DFT results

Formula	Symmetry	Method	Remark	Highest optical phonon frequency at Γ [cm⁻¹]
monoclinic BiF7Sr	P2_1/m	r2SCAN	without LO-TO splitting	541